Simulation summary

Compound & Space group & System & Functional & Remark & Result \\
\hline
RhCl(CO) adsorbed at the Si-terminated (011) face of MnP-structured RhSi, with axes b < a < c & - & - & rev-vdW-DF2 & this method missed its lab check; some starts fell apart, so it may be short-lived & formation energy (against Rh(s), CH4(g), H2O(g), HCl(g) and H2(g)) 0.16 eV \\
adsorbed SiI2 on Si/Ti-terminated Ti5Si3(0001) & - & - & optB88-vdW//rev-vdW-DF2 & the same calculation in rev-vdW-DF2 missed its lab check; the program warned about an electronic state; some starts fell apart, so it may be short-lived & adsorption energy (negative if bound) -3.88 eV; formation energy (against HI(g), SiH4(g) and H2(g)) -4.00 eV \\
amorphous mixed oxide of indium, gallium and zinc in the atomic proportions 1:4:1 & - & In atom (neighbours O at 2.15, 2.17, 2.18, 2.19 and 2.20 Å; nearest metal Ga at 3.06 Å; 4.1 Å from the defect) at an O vacancy (charge +1; the missing O was bonded to 1 In and 2 Ga; nearest metals In at 1.6 Å, Ga at 2.6 Å, Ga at 3.1 Å, Zn at 3.3 Å and Ga at 3.4 Å) & r2SCAN & a learned potential made the glass; this form is never the stable one in HSE06 & net s spin on the atom (in its PAW sphere) 0.004 electrons; net p spin on the atom (in its PAW sphere) 0.000 electrons; net d spin on the atom (in its PAW sphere) 0.001 electrons \\
SiH adsorbed on Rh(211) already carrying 20.6 Si adatoms per square nanometre & - & slab area 1.07 × 10⁻¹⁴ cm² per cell & r2SCAN+rVV10//rev-vdW-DF2 & the same calculation in rev-vdW-DF2 missed its lab check on clean surfaces; the surface itself rearranges; the layer rearranges into a lower form than its reference; the layer has a lower arrangement that the search missed; the slab's lower magnetic state isn't used & formation energy (against SiH4(g) and H2(g)) -0.45 eV; change in adsorption energy from the clean surface (positive if weaker) 2.48 eV \\
bond scission in adsorbed CHOH yielding COH* + H* on the Ni/Si termination of NiSi(010) (Miller indices for b < a < c) & - & - & rev-vdW-DF2 & this method missed its lab check & activation barrier from the adsorbed reactant 0.97 eV \\
interstitial O in amorphous In-Ga-Zn oxide (In:Ga:Zn = 1:3:6) & - & at a site where it rests at charge 0 as a peroxide ion, with O bonded to Zn at 2.04 Å, In at 2.27 Å, Zn at 2.34 Å, and O bonded to Zn at 1.99 Å, Zn at 2.12 Å & HISS & a learned potential made the glass; not checked against measurements, and a related check on crystals missed; a single hole may be bound too weakly; one site in one model & effective correlation energy U -0.60 eV \\
gaseous CF3OO & - & name: trifluoromethylperoxyl radical & binary-encounter-Bethe (BEB) theory on Hartree-Fock orbitals with an ωB97M-V threshold & not checked against measurements & electron-impact ionization rate coefficient (Maxwellian electrons, kT = 2 eV) 1.3e-17 m³/s; electron-impact ionization rate coefficient (Maxwellian electrons, kT = 3 eV) 1.9e-16 m³/s; electron-impact ionization rate coefficient (Maxwellian electrons, kT = 5 eV) 2.3e-15 m³/s; electron-impact ionization rate coefficient (Maxwellian electrons, kT = 10 eV) 2.1e-14 m³/s \\
gas-phase reaction Ta(NtBu)(OtBu)3 → Ta(NtBu)(OH)(OtBu)2 + Me2C=CH2 & - & - & ωB97M(2)//PBE0-D3(BJ) & not checked against measurements & reaction enthalpy at 298 K 82.6 kJ/mol \\
amorphous mixed oxide of indium, gallium and zinc in the atomic proportions 5:1:3 & - & In atom (bonded to 6 O; 3.05 Å from the defect) at interstitial H (charge +1; as a hydroxyl; nearest metals Zn at 2.4 Å, In at 2.7 Å, In at 2.9 Å, In at 2.9 Å and In at 2.9 Å) & r2SCAN & such values missed their lab check, which had only other elements; a learned potential made the glass; includes a lasting rearrangement of the glass & quadrupole coupling C_Q of ¹¹⁵In -209 MHz; field-gradient asymmetry η 0.29 \\
reaction SiHCl3(g) + Si2Cl6(g) → SiHCl2SiCl3(g) + SiCl4(g) & - & - & PBE0-D3(BJ)//ωB97X-D3(BJ) & not checked against measurements & reaction enthalpy at 298 K 8.3 kJ/mol \\
isolated neutral I–Bi atom pair & - & lowest-lying state found, measured from the free-atom dissociation limit & scalar-relativistic MP2 & not checked against measurements; lacks spin-orbit coupling, which matters here & interaction energy (2 Å apart) 5.781 eV; interaction energy (2.2 Å apart) 0.947 eV; interaction energy (2.4 Å apart) -1.243 eV; interaction energy (2.6 Å apart) -2.066 eV \\
amorphous SiO2 with 4.1 OH/nm² & - & reaction O-H* + RuCp2 → O-Ru(C5H5)* + CpH (RuCp2 = bis(cyclopentadienyl)ruthenium) at a full inhibitor layer of trimethoxy(propyl)silane (bound by Si(nPr)(OMe)3 + H* → SiC5H13O2* + CH4O; 2.8 per nm²), less one molecule per cell,, 1.45 nm² surface unit cell, gas-phase pressure of 10 Pa & transition-state theory on HSE06-D3(BJ)//r2SCAN+rVV10 & not checked against measurements; one patch of a glass that a learned potential made; the slab has a lower form; with estimated vibrations & log10 of the net rate per site in s⁻¹, ignoring competing reactions (150 °C) -25.6; log10 of the net rate per site in s⁻¹, ignoring competing reactions (250 °C) -20.8; log10 of the net rate per site in s⁻¹, ignoring competing reactions (350 °C) -17.6 \\
reaction SiH3(NSi2H6)(g) + e⁻ → SiH3(g) + NSi2H6⁻(g) & - & - & ωB97M-V//ωB97X-D3(BJ) & not checked against measurements & thermochemical threshold energy at 0 K 1.71 eV \\
pristine (0001) facet of α-phase Al2O3 & - & reacted HCOOH (split into CHO2 (on Al) and H (on O)), surface coverage 0.73 nm⁻² & r2SCAN on r2SCAN+rVV10 geometries & other products may be lower & shift of the vacuum level by the adsorbate (relative to the adsorbate-free surface) 0.37 eV \\
TiSi(210) surface reaction HCN* → CN* + H* (Si-terminated slab, cell edges b < c < a) & - & - & harmonic transition-state theory on optB88-vdW//rev-vdW-DF2 & the same calculation in rev-vdW-DF2 missed its lab check on barriers & log10 of the forward rate constant in s⁻¹ (200 °C) 3.8; log10 of the forward rate constant in s⁻¹ (300 °C) 5.5; log10 of the forward rate constant in s⁻¹ (400 °C) 6.7; log10 of the backward rate constant in s⁻¹ (300 °C, per site at unit coverages) 7.1; log10 of the reaction probability per collision from the gas (300 °C) 0.0 \\
W(110) (clean surface) & - & tetrakis(dimethylamido)hafnium adsorbed on a full inhibitor layer of (dimethylamino)trimethylsilane (bound by SiMe3(NMe2) → SiC5H14N* + ½ H2; 2.0 per nm²), less one molecule per cell,, 1.48 nm² of surface per supercell & transition-state theory on optB88-vdW//r2SCAN+rVV10 & not checked against measurements; with estimated vibrations & Arrhenius activation energy of molecular desorption (250 °C) 1.93 eV; log10 of the rate constant of molecular desorption in s⁻¹ (150 °C) 0.6; log10 of the rate constant of molecular desorption in s⁻¹ (250 °C) 5.1; log10 of the rate constant of molecular desorption in s⁻¹ (350 °C) 8.0 \\
amorphous Ga-Zn oxide (Ga:Zn = 2:1) & - & O atom (bonded to 2 Ga and 1 Zn; 2.76 Å from the defect) at an O vacancy (charge +2; the missing O was bonded to 2 Ga and 2 Zn; nearest metals Ga at 1.8 Å, Zn at 2.3 Å, Zn at 2.6 Å, Ga at 2.6 Å and Zn at 3.0 Å) & r2SCAN & such values missed their lab check; a learned potential made the glass; includes a lasting rearrangement of the glass & quadrupole coupling C_Q of ¹⁷O 6.39 MHz; field-gradient asymmetry η 0.54 \\
monoclinic P21/c ZrO2 doped with 6.25% Ge on the cation sites & - & epitaxially strained to the (001) plane of the polar phase at -3% biaxial strain, in its own lowest-energy orientation, single Zr30Ge2O64 SQS & HSE06 on r2SCAN+rVV10 geometries & not checked against measurements & calculated band gap (counting any defect levels) 5.01 eV \\
3C-SiC & F-43m, cubic & Ge-on-C substitution (GeC), charge state +2, 2 unpaired electrons & r2SCAN & rough, as its electronic state depends on the k-points & distance from Ge to Si (the nearest Si) 2.18 Å; stretching force constant between Ge and Si (the nearest Si) 17.6 eV/Å²; distance from Ge to Si (the 2nd to 4th nearest Si) 2.24 Å; stretching force constant between Ge and Si (the 2nd to 4th nearest Si) 10.4 eV/Å² \\
the gas-phase dissociative electron attachment e⁻ + SnMeEt → SnEt + CH3⁻ & - & - & B2GP-PLYP-D3(BJ)//ωB97X-D3(BJ) & not checked against measurements & thermochemical threshold energy at 0 K 2.37 eV \\
Si(100)-(2×1), with one Br on each dimer atom & - & etch step (*Si)2(*SiBr)SiBr + H(g) → Si-H-Si, with the radical bridging the two atoms whose bond has parted (H• breaking the Si-Si back bond), 1.18 nm² cell & r2SCAN+rVV10 & this method missed its lab check on barriers; semilocal DFT tends to lower or remove radicals' barriers; the saddle covers only a later part of the step; the saddle covers only part of the step & reverse barrier 0.31 eV \\
SiH2Br + Cl⁻ channel of DEA to gaseous SiH2ClBr & - & - & CCSD(T)//ωB97X-D3(BJ) & not checked against measurements & thermochemical threshold energy at 0 K 1.13 eV \\
monoclinic (P21/c) Hf0.5Zr0.5O2 & - & clamped to the polar phase's (001) plane at +2% biaxial strain, in its own lowest orientation, one quasi-random Hf16Zr16O64 cell & r2SCAN+rVV10 & - & effective coordination number of Hf 6.7; mean bond length of Hf 2.126 Å; effective coordination number of Zr 6.7; mean bond length of Zr 2.138 Å; effective coordination number of O 3.4; mean bond length of O 2.134 Å \\
isolated neutral Mg–W atom pair & - & lowest-lying state found, measured from the free-atom dissociation limit & scalar-relativistic LDA & not checked against measurements & interaction energy (0.6 Å apart) 696.8 eV; interaction energy (0.7 Å apart) 404.0 eV; interaction energy (0.8 Å apart) 250.4 eV \\
dissociation of adsorbed NHNH into adsorbed NHN and H on the N/Ti-terminated TiN(100) surface & - & - & harmonic transition-state theory on r2SCAN+rVV10//rev-vdW-DF2 & the same calculation in rev-vdW-DF2 missed its lab check on barriers & log10 of the forward rate constant in s⁻¹ (200 °C) -1.9; log10 of the forward rate constant in s⁻¹ (300 °C) 0.6; log10 of the forward rate constant in s⁻¹ (400 °C) 2.5; log10 of the backward rate constant in s⁻¹ (300 °C, per site at unit coverages) 6.4; log10 of the reaction probability per collision from the gas (300 °C) 0.0 \\
gas-phase DEA reaction WF5(NCO) + e⁻ → WF4(NCO)⁻ + F & - & - & r2SCAN-D4//ωB97X-D3(BJ) & not checked against measurements & thermochemical threshold energy at 0 K 2.96 eV \\
tetragonal P42/nmc Hf0.5Zr0.5O2 with Ga and Ta substituting 6.25% and 6.25% of the cations, respectively & - & zero stress, one Hf14Zr14Ga2Ta2O64 special quasirandom structure (SQS) & LDA & the same calculation in r2SCAN+rVV10 missed its lab check & energy relative to the polar Pca21 phase 15.4 meV per formula unit \\
interstitial H in amorphous InGaZnO4 of low density (4.75 g/cm³) & - & 168-atom sample no. 6, Fermi level at the conduction band minimum, against ½H2 & DD-PBE0 & a learned potential made the glass; not checked against measurements & formation energy at the most stable site (charge +1) -0.39 eV; formation energy at the most stable site (charge -1, counting only the hydride at -1) -0.53 eV \\
molybdenum phosphide (MoP) & P-6m2, hexagonal & free-standing (10-10) nanofilm (thickness 3.08 nm), 22-atomic-layer film with inequivalent surfaces, P termination on top, at 300 K, current parallel to [0001], atomic-sphere projection & r2SCAN & - & share of the ballistic conductance (layer 19 from the top, P) 0.5 %; share of the ballistic conductance (layer 20 from the top, Mo) 5.0 %; share of the ballistic conductance (layer 21 from the top, P) 0.6 %; share of the ballistic conductance (layer 22 from the top, Mo) 10.9 % \\
otherwise clean Si(001)-2×1, with its top two layers of Ge & - & reaction Cl* + H* → HCl(g) (recombinative desorption) at neighbouring atoms of two dimers in one row (Ge-Cl and Ge-H), slab model with a 2.36 nm² lateral cell & RPBE//r2SCAN+rVV10 & r2SCAN+rVV10 missed its lab check on barriers; a state with two lone dangling bonds may have a lower, spin-polarized form & activation barrier 1.07 eV; overall barrier (largest rise from any state to a later one, desorption included) 1.07 eV \\
[Sn(OH)(H2O)5]³⁺ in aqueous solution & - & octahedral, S = 0 & B3LYP-D4/C-PCM with no outer waters & - & O-H bond length of the most positive H 0.978 Å; zero-point energy 368.6 kJ/mol; coordination number of Sn 6 \\
the reaction N2H4* + F* → NH2NH* + HF* on Ru(0001) & - & - & harmonic transition-state theory on r2SCAN+rVV10//rev-vdW-DF2 & the same calculation in rev-vdW-DF2 missed its lab check on barriers; a lower minimum than the products' lies just after the saddle & log10 of the backward rate constant in s⁻¹ (300 °C, per site at unit coverages) 8.8 \\